Computed values

Formula, Space group, System, Method, Remark, Result
Ac3Cu2CoO9, P-3m1, -, r2SCAN+U, -, maximum sphere-projected spin moment 1.72 μB
NpBr3·6H2O, P2/c, -, r2SCAN+rVV10, -, Np-projected spin moment magnitude from a calculation with spin-orbit coupling 3.39 μB
Sr2GaAlSe5, Cmc2_1, -, r2SCAN+rVV10 shifted to the HSE06 gap, -, long-wavelength index of refraction 2.49; clamped-ion dielectric permittivity ε(∞) 6.21; refractive index at a wavelength of 589 nm 2.67; Δn(λ → ∞) 0.110; 589 nm birefringence 0.170; direct absorption edge (α = 1 μm⁻¹) 2.56 eV
Nb8Ni2PdSb4, I-42m, -, r²SCAN, -, PDOS(E_F) of niobium 4d orbitals per eV per atom of Nb 0.91; PDOS(E_F) of nickel 3d orbitals per eV per atom of Ni 0.84; PDOS(E_F) of palladium 4d orbitals per eV per atom of Pd 0.23; PDOS(E_F) of antimony 5s orbitals per eV per atom of Sb 0.006; PDOS(E_F) of antimony 5p orbitals per eV per atom of Sb 0.14
Ba3IrIn3, C2/m, 193Ir Mössbauer spectrum, r²SCAN, -, δ(Ir) relative to metallic Ir 0.80 mm/s
Ni2RuPdAl4, R-3m, -, r²SCAN, -, unscreened intraband plasma energy 4.65 eV; lowest unscreened intraband plasma energy over electric-field directions 4.22 eV; first (lowest) plasmon energy 19.58 eV; plasmonic quality factor −ε_1/ε_2 at 633 nm 0.57; fraction of incident sunlight absorbed by an opaque specimen 40 %; daylight transmission at 10 nm thickness 40 %
Ba2UO2N2, I4/mmm, -, r²SCAN, -, occupation n_2p per O atom 5.0; barycentre of the filled part of the O 2p band referenced to the valence band edge E_v -3.04 eV; occupation n_2p per N atom 3.9; barycentre of the filled part of the N 2p band referenced to the valence band edge E_v -2.26 eV
Zr3Ru4Al, R-3m, -, r²SCAN, -, occupation n_4d per Zr atom 2.9; occupied Zr 4d band center relative to the Fermi level -2.65 eV; occupation n_4d per Ru atom 7.4; occupied Ru 4d band center relative to the Fermi level -2.30 eV; occupation n_3p per Al atom 2.1; occupied Al 3p band center relative to the Fermi level -3.22 eV
HfRuIrIn, F-43m, -, r²SCAN, -, average Bader charge of Hf 1.75 e; average Bader charge of Ru -0.82 e; average Bader charge of Ir -1.53 e; average Bader charge of In 0.60 e
YNbPd2Sn2, Pmn2_1, -, r²SCAN, -, VB1–VB2 splitting 0.00 eV
Rb3Ce2MgS6, C2/m, -, r2SCAN+rVV10, -, average Bader charge of Rb 0.80 e; average Bader charge of Ce 1.96 e; average Bader charge of Mg 1.71 e; average Bader charge of S -1.34 e
Co3O2F4, P21/c, -, HSE, -, largest absolute integrated magnetization in any Co atomic sphere 2.89 μB; largest absolute integrated magnetization in any O atomic sphere 0.21 μB
FeRu4Zn2Ge, P4/mmm, -, r²SCAN, -, net magnetic moment μ 0.0 μ_B/atom
ordered Ge0.75Si0.25Te, Pmn2_1, -, r2SCAN with spin–orbit coupling, -, valence-band spin splitting 110 meV; conduction-band spin splitting Δ_c 10 meV
LiPt2CdH, P4/mmm, -, r²SCAN, -, average atomic basin volume of lithium from Bader analysis 3.2 Å^3; average atomic basin volume of platinum from Bader analysis 20.5 Å^3; average atomic basin volume of cadmium from Bader analysis 16.5 Å^3; average atomic basin volume of hydrogen from Bader analysis 3.3 Å^3
Cd2FeI6, C2/m, -, r2SCAN+U+rVV10, -, electron effective mass m* 1.60 m₀
CaRh2Ga, P6_3/mmc, -, r²SCAN, -, nearest-neighbour bond length d(Rh–Ga) 2.49 Å; nearest-neighbour bond length d(Ca–Rh) 3.08 Å; nearest-neighbour bond length d(Ca–Ga) 3.19 Å
SrUCl6, R-3, -, r2SCAN+U, -, average Bader charge of Sr 1.66 e; average Bader charge of U 2.46 e; average Bader charge of Cl -0.69 e
Ag2MnInS4, I-4, -, r²SCAN, -, shear elastic modulus 11.1 GPa; modulus of elasticity 31.4 GPa; transverse contraction ratio 0.41; density 4.62 g cm⁻³; bulk modulus B 60.9 GPa; A_U 1.8
Zr3CoSn2, Pnma, -, r²SCAN, -, calculated band gap E_g 0.0 eV
Cr2TiO8, C2/c, -, r2SCAN+rVV10, -, electric field gradient V_zz at Cr 5.89 ×10²¹ V/m²; asymmetry parameter η of the Cr EFG tensor 0.66; absolute value of the nuclear quadrupole coupling constant of chromium 21.4 MHz; max. NQR freq. (Cr) 11.4 MHz; electric field gradient V_zz at Ti 1.79 ×10²¹ V/m²; asymmetry parameter η of the Ti EFG tensor 0.98
Ta3Ag, Cmmm, -, r²SCAN, -, "abs. cross section per particle volume (small sphere in water, 400–700 nm) 17 μm²/μm³; abs. cross section per particle volume (small sphere in water, 700–1350 nm) 3.5 μm²/μm³"
La8Sn5Bi, I-4, -, r²SCAN, "metallic, and in good metals electrons carry most of the heat", B/G ratio 1.85; speed of sound (longitudinal) 3.58 km s⁻¹; transverse speed of sound 2.01 km s⁻¹; v_m 2.23 km s⁻¹; Θ_D 205 K; minimal lattice thermal conductivity (k_min) 0.40 W m⁻¹ K⁻¹
Y3Pd2AgIn3, P-62m, -, r²SCAN, -, C11 144 GPa; C12 56.1 GPa; C13 75.4 GPa; C33 101 GPa; C44 50.8 GPa